First-principles data

1. unsupported (011) nanosheet comprising 8 cationic layers of m-Hf0.5Zr0.5O2 (P21/c), hafnium planes alternating with zirconium planes, each surface having 1 oxygen atom(s) per 38 Å² cell replaced with 2 fluorine atoms apiece: LDA on r2SCAN+rVV10 geometries (remark: not checked against measurements) surface energy σ (mean of both faces, relative to the crystal and free HF and H2O at 0 K) 0.36 J m⁻², energy measured from bulk monoclinic (P21/c) and reservoirs of free HF and H2O at 0 K 106.0 meV per cation, ΔE per O → 2 F exchange vs. the bare slab (HF in, H2O out, negative if favorable) -3.274 eV, absolute vacuum-level difference between the two surfaces 0.04 eV
2. Cl-doped SnO2 (P42/mnm, 2.08% of O sites substituted, 1.1×10²¹ cm⁻³), host at its undoped r2SCAN lattice constants, regularly spaced neutral dopants with local mm2 symmetry, without spin-orbit effects: r2SCAN (remark: the same calculation in HSE06 missed its lab check; another form is close in energy, and other methods may prefer it) calculated change in Eg on adding as many electrons to the undoped host in jellium -0.007 eV, shift of the absorption edge to higher energy in the dopant-free host with the same number of extra electrons in jellium 1.483 eV, m*_opt (undoped host + jellium, same electron concentration) 0.405 m_0, bare free-carrier plasmon energy of the impurity-free host with the same number of added electrons in jellium 1.98 eV
3. amorphous Ga-Zn oxide (Ga:Zn = 1:5), 9 non-hydroxyl O atoms (those within 4 Å of the defect) at interstitial H (charge -1; as a hydroxyl; nearest metals Zn at 2.5 Å, Zn at 2.6 Å, Zn at 2.7 Å, Zn at 3.0 Å and Zn at 3.0 Å): r2SCAN (remark: not checked against measurements; a learned potential made the glass; it may ionize in a larger cell; metals trap two of the electrons, and in HSE06 such forms are almost never as stable as charge +1; without the cell's charged background, about 0.2 eV higher per unit of positive charge) average defect-induced change in the initial-state O 1s binding energy of the same atoms 0.10 eV
4. atomic O adsorbed on Rh(111) precovered with 1.9 acac per nm², 1.57 nm² cell, acac: acetylacetonate: optB88-vdW//rev-vdW-DF2 (remark: the same calculation in rev-vdW-DF2 missed its lab check on clean surfaces; the clean surface's cell may differ in width) adsorption energy difference from the bare surface (positive if weaker) 0.05 eV